PbZrSe3 (Pnma) by r2SCAN meta-GGA → volume 28 Å³/atom
ilmenite-type CoMnO3, Fe incorporated on the Mn sublattice (Fe_{Mn}), site fraction 1/8 by r2SCAN meta-GGA (remark: doubtful) → largest spin moment on one atom 3.827 μB
TiPd12Sn3 (P4/mmm) by r2SCAN+D3(BJ)+SOC → density of states within about 0.4 eV of the Fermi level 0.288 states/eV per atom
Mn2B (dimanganese boride) (Fddd), (010) face, 3.5 Å thick by DFT-LDA → work function 3.9 eV